| Compound | Case | Theory | Remark | Absolute IR intensity A per cell (E-field perpendicular to the surface) [km/mol] |
|---|---|---|---|---|
| α-cristobalite SiO$_2$(101) with a single-silanol density of 4.9 nm⁻² | band of the symmetric Si-C stretch of CH3 bonded to Si (mixed with the symmetric Si-O stretch of O bonded to two Si; one mode per cell) at the reacting site before the step O-SiMe3* + WF6 → O-WF5* + SiMe3F (earlier: SiMe3(NMe2) binds at O-H and loses NMe2 as HNMe2), 1.6 nm² per periodic cell | GGA-PBEsol | not checked against measurements; less sure, as it couples to atoms that were held | 2.7 |